monoclinic ZrO2 [P21/c], N on O's site next to Si on Zr's site, charge +2, spin 1/2, on the O site with 3 Zr at a mean 2.09 Å, about C1 symmetry, nucleus: Zr with 6 O at 2.05 to 2.28 Å and 1 N at 2.24 Å, 2.24 Å from the atom with the most spin by PBEsol on HSE06 geometries (remark: the isotropic part lacks core polarization) -> anisotropic component (A∥ − A_iso)/2 of the ⁹¹Zr hyperfine tensor 0.55 MHz